{"formula": "methylated amorphous SiO2 (a model of SiOCH), with 2.8 Si-CH3 and 1.4 OH per nm²", "case": "reaction O-[C3H9Si]* + TiI4 → O-TiI3* + [C3H9Si]I at a full inhibitor layer of (dimethylamino)trimethylsilane (bound by SiMe3(NMe2) + H* → SiC3H9* + C2H7N; 0.7 per nm²), 1.45 nm² cell", "xc": "optB88-vdW//r2SCAN+rVV10", "remark": "not checked against measurements; one patch of a glass that a learned potential made; the slab may have a lower form", "ETS relative to the separated reactants [eV]": 1.42, "transition-state energy relative to the adsorbed state [eV]": 2.25, "energy of the adsorbed products relative to the separated reactants [eV]": -0.68, "energy of the separated products relative to the separated reactants [eV]": -0.03}
{"formula": "O-precovered W(110) (θ = 0.5 ML, threefold hollows, 2×1 structure)", "case": "reaction [C4H9S]* + Hf(NMe2)4 → NMe2* + [C4H9S]Hf(NMe2)3 (Hf(NMe2)4 = tetrakis(dimethylamido)hafnium) at a full inhibitor layer of butanethiol (bound by BuSH → C4H9S* + ½ H2; 5.3 per nm²), supercell area of 1.70 nm²", "xc": "optB88-vdW//r2SCAN+rVV10", "remark": "not checked against measurements; an inhibitor lifts off the surface, over an unknown barrier; from a constrained structure, not a true saddle", "ETS relative to the separated reactants [eV]": 5.00, "transition-state energy relative to the adsorbed state [eV]": 5.83}
{"formula": "bare Cu(111)", "case": "reaction Ru(EtCp)2 → C14H17Ru* + H* (by C-H scission; Ru(EtCp)2 = bis(ethylcyclopentadienyl)ruthenium) at a full inhibitor layer of butanoic acid (bound by nPrCOOH → C4H7O2* + ½ H2; 6.1 per nm²), 1.48 nm² cell", "xc": "optB88-vdW//r2SCAN+rVV10", "remark": "not checked against measurements; a surface atom is drawn up, over an unknown barrier; from a constrained structure, not a true saddle", "ETS relative to the separated reactants [eV]": 3.29, "transition-state energy relative to the adsorbed state [eV]": 3.96, "shift of the transition-state energy by the inhibitor, inhibited less uninhibited surface, each at its best site [eV]": 3.12}
{"formula": "clean (0001) facet of Ru", "case": "reaction Hf(NMe2)4 → Hf(NMe2)3* + NMe2* (Hf(NMe2)4 = tetrakis(dimethylamido)hafnium) at a full inhibitor layer of butylsilane (bound by SiH3(nBu) → SiC4H10* + H2; 6.3 per nm²), less one molecule per cell,, supercell area of 1.57 nm²", "xc": "r2SCAN+rVV10", "remark": "not checked against measurements; a surface atom is drawn up, over an unknown barrier; from a constrained structure, not a true saddle; the reference layer relaxed to a lower form", "ETS relative to the separated reactants [eV]": 5.90, "transition-state energy relative to the adsorbed state [eV]": 6.52, "shift of the transition-state energy by the inhibitor, inhibited less uninhibited surface, each at its best site [eV]": 9.09}
{"formula": "bare TiN(100) surface", "case": "reaction [C6H6N]* + ZrCp(NMe2)3 → NMe2* + [C6H6N]Zr(C5H5)(NMe2)2 (ZrCp(NMe2)3 = (cyclopentadienyl)tris(dimethylamido)zirconium) at a full inhibitor layer of aniline (bound by aniline → C6H6N* + ½ H2; 4.5 per nm²), supercell area of 1.78 nm²", "xc": "rev-vdW-DF2//r2SCAN+rVV10", "remark": "not checked against measurements; from a constrained structure, not a true saddle", "ETS relative to the separated reactants [eV]": 5.34}
{"formula": "clean (110) facet of Mo", "case": "reaction AlCl3 → AlCl* + Cl* + Cl* at a full inhibitor layer of aniline (bound by aniline → C6H6N* + ½ H2; 2.6 per nm²), less one molecule per cell,, supercell area of 1.54 nm²", "xc": "r2SCAN+rVV10", "remark": "not checked against measurements", "ETS relative to the separated reactants [eV]": -2.92, "transition-state energy relative to the adsorbed state [eV]": 0.39, "energy of the adsorbed products relative to the separated reactants [eV]": -3.14}
{"formula": "amorphous HfO2 with 6.7 OH per 100 Å² of surface", "case": "reaction O-[C3H9Si]* + ZrCp(NMe2)3 → O-Zr(C5H5)(NMe2)2* + [C3H9Si]NMe2 (ZrCp(NMe2)3 = (cyclopentadienyl)tris(dimethylamido)zirconium) at a full inhibitor layer of (dimethylamino)trimethylsilane (bound by SiMe3(NMe2) + H* → SiC3H9* + C2H7N; 2.5 per nm²), supercell area of 1.19 nm²", "xc": "rev-vdW-DF2//r2SCAN+rVV10", "remark": "not checked against measurements; a higher saddle may lie on the way; from a constrained structure, not a true saddle; one patch of a glass that a learned potential made", "ETS relative to the separated reactants [eV]": 2.17, "transition-state energy relative to the adsorbed state [eV]": 2.85}